The (100) surface of La3AsO3 (C2/m) (ending in O over La) was studied in r²SCAN, where its outer atoms move out from slab middle (O) equals -0.05 Å. A potassium-for-cesium substitution in CsOH (Pnma) was studied in HSE06, where its transition level above valence band (0/-1) equals 5.16 eV and its transition level below conduction band (0/-1) equals 0.26 eV. The (100) surface of L10 FePt (P4/mmm) (ending in half a plane of Fe over Pt) was studied in r²SCAN, where its outer atoms move out from slab middle (Fe) equals -0.25 Å. Within HSE06, AlScTe3 (Ama2) is found to have a calculated layer band gap of 1.41 eV. the Ba2GeO4 (010) surface (P2_1/c) (outermost layer a half layer of Ba2O2, subsurface Ba, 2 O, GeO, GeO, 2 O, Ba and Ba2O2, from the bulk band edges) was studied in HSE06, where its electron affinity equals -0.52 eV. The (100) surface of GdRhSi (Pnma) (ending in half a plane of Gd over half a plane of Gd and Rh) was studied in r²SCAN, where its outer atoms move out from slab middle (Gd) equals -0.26 Å. Within r²SCAN, Fe as a dilute alloying solute in Rh6ScP4 (P-6) (remark: it replaces Rh; with a chemical potential of -0.95 eV for the replaced atom) is found to have a heat of solution from its element of -0.15 eV. SrCaBr4 (P2/m) was studied in HSE06, where its calculated layer band gap equals 6.30 eV.